First-principles data

DFT (r2SCAN) predicts that a neutral sulfur vacancy defect (v_S) in ordered CdS0.5Se0.5 (space group P4/mmm, No. 123) (32-atom host supercell) has a near-Fermi-level density of states (DOS, window half-width ≈ 0.4 eV) of 0.120 states/eV per atom. DFT-PBE predicts that a neutral tin vacancy defect (v_Sn) in SnReS4 (space group P-6m2, No. 187) (24-atom host supercell) has a near-Fermi-level density of states (DOS, window half-width ≈ 0.4 eV) of 0.546 states/eV per atom. DFT-PBE gives HfZr3CN3 (space group Pmmm) a near-Fermi-level density of states (DOS, window half-width ≈ 0.4 eV) of 0.293 states/eV per atom. r²SCAN+SOC gives a substitutional hafnium impurity at the tungsten site (Hf_W) in ordered W0.5Mo0.5GeSi (space group Amm2, No. 38) (doped with 16.7% hafnium) a near-Fermi-level density of states (DOS, window half-width ≈ 0.4 eV) of 0.219 states/eV per atom. DFT-PBEsol gives LaCoNi4 (space group Cmmm) a near-Fermi-level density of states (DOS, window half-width ≈ 0.4 eV) of 1.153 states/eV per atom, a spin polarisation in the vicinity of the Fermi level of -48.46 % and a highest spin moment of any atom of 1.341 Bohr magnetons. DFT-PBE predicts that neutral silicon on the germanium site (Si_Ge) in WGeSi (space group I4mm, No. 107) (27-atom host supercell) has a near-Fermi-level density of states (DOS, window half-width ≈ 0.4 eV) of 0.208 states/eV per atom. DFT-PBE gives a substitutional aluminum impurity at the silicon site (Al_Si) in K2PbSiTe4 (space group C2/m, No. 12) (doped with 16.7% aluminum) a near-Fermi-level density of states (DOS, window half-width ≈ 0.4 eV) of 0.488 states/eV per atom. DFT-PBEsol gives a neutral lattice vacancy (v_Ge) (site 2 of 2) in R8 germanium (32-atom host supercell) a near-Fermi-level density of states (DOS, window half-width ≈ 0.4 eV) of 0.233 states/eV per atom. DFT-PBE predicts that a neutral titanium vacancy defect (v_Ti) in Hf2TiNb3N6 (space group P3m1, No. 156) (48-atom host supercell) has a near-Fermi-level density of states (DOS, window half-width ≈ 0.4 eV) of 0.327 states/eV per atom. DFT (r2SCAN) predicts that a substitutional gallium impurity at the silicon site (Ga_Si) (next to 4 Ge) in ordered Ge0.5SiSn0.5C (space group P3m1, No. 156) (doped with 25% gallium) has a near-Fermi-level density of states (DOS, window half-width ≈ 0.4 eV) of 0.126 states/eV per atom. LAK predicts that ordered TiSi0.75Ge0.25 (space group P2/m, No. 10) has a near-Fermi-level density of states (DOS, window half-width ≈ 0.4 eV) of 0.503 states/eV per atom. DFT-PBE gives a neutral W vacancy (site 2 of 3) in W3MoN4 (space group Cm) (24-atom cell) a near-Fermi-level density of states (DOS, window half-width ≈ 0.4 eV) of 0.421 states/eV per atom.